a free-standing (010) film of 6 cation layers cut from polar orthorhombic (Pca21) HfO2, polar axis c, with 1 H2O taken up on each face per 26 Å² cell / r2SCAN+rVV10 (remark: not checked against measurements) / avg. M–OH bond length (surface OH, bound to 2 cations): 2.09 Å / average net charge from Bader analysis of surface OH attached to 2 metal centers: -0.66 e
slab model of the orthorhombic Pca21 ZrO₂ (011) surface (free-standing, 8 cation layers), polar c axis, coverage of 3 HF per 38 Å² on each face / r2SCAN+rVV10 (remark: not checked against measurements) / mean distance from OH to its 2 neighboring cations at the surface with negative polarization charge: 2.16 Å / mean q_Bader of OH bound to 2 cations (P− surface): -0.67 e / mean bond distance to the cation for 1-coordinate H₂O on the negatively polarised face: 2.30 Å / mean q_Bader of H₂O bound to 1 cation (P− surface): 0.06 e
freestanding anatase (I41/amd) TiO₂ (112) slab with 6 cation layers, HF coverage of 3 per 29 Å² on each side / r2SCAN+rVV10 (remark: not checked against measurements) / avg. M–OH bond length (surface OH, bound to 2 cations): 1.94 Å / average net charge from Bader analysis of surface OH attached to 2 metal centers: -0.55 e / average Bader charge q of non-cation-bound H₂O at the surface: 0.08 e
free-standing (01-11) film of 6 cation layers cut from hexagonal (P-3m1) La2O3, planes indexed in a 3.9 × 3.9 × 6.1 Å lattice, (2×1) surface mesh, loading of 5 HF/55 Å² on each face / r2SCAN+rVV10 (remark: not checked against measurements) / avg. M–OH bond length (surface OH, bound to 2 cations): 2.44 Å / average net charge from Bader analysis of surface OH attached to 2 metal centers: -0.72 e / avg. M–OH bond length (surface OH, bound to 3 cations): 2.46 Å / average net charge from Bader analysis of surface OH attached to 3 metal centers: -0.71 e / avg. M–OH bond length (surface OH, bound to 5 cations): 2.73 Å / average net charge from Bader analysis of surface OH attached to 5 metal centers: -0.77 e
a free-standing (-111) film of 5 cation layers cut from monoclinic (P21/c) Hf0.5Zr0.5O2, Hf and Zr in alternate planes, with 5 H2O taken up on each face per 44 Å² cell / r2SCAN+rVV10 (remark: not checked against measurements; some molecules are loosely bound and turn easily; sensitive to the arrangement of H) / average bond length of 2-fold cation-coordinated OH at the termination with the higher vacuum level: 2.15 Å / average Bader charge of OH bonded to 2 cations on the surface with the higher vacuum level: -0.69 e / mean Bader charge of H2O bound to no cations (at the face with the higher vacuum level): -0.01 e / avg. bond length of H₂O bound to 1 cation (higher-E_vac face): 2.35 Å / mean net charge per H₂O from Bader analysis (bound to 1 cation, higher-vacuum-level face): 0.00 e
freestanding corundum-type Al₂O₃ (α phase, R3̄c) nanosheet with (112̄0) faces and a thickness of 6 cation layers, Miller indices referred to a 4.8 × 4.8 × 13.0 Å cell, 4 H₂O adsorbed per 36 Å² surface cell on each side / r2SCAN+rVV10 (remark: not checked against measurements; some molecules are loosely bound and turn easily; sensitive to the arrangement of H) / average bond length of 2-fold cation-coordinated OH at the termination with the higher vacuum level: 1.88 Å / average Bader charge of OH bonded to 2 cations on the surface with the higher vacuum level: -0.85 e / average bond length of 3-fold cation-coordinated OH at the termination with the higher vacuum level: 1.95 Å / average Bader charge of OH bonded to 3 cations on the surface with the higher vacuum level: -0.88 e / mean Bader charge of H2O bound to no cations (at the face with the higher vacuum level): 0.00 e / avg. bond length of H₂O bound to 1 cation (higher-E_vac face): 1.93 Å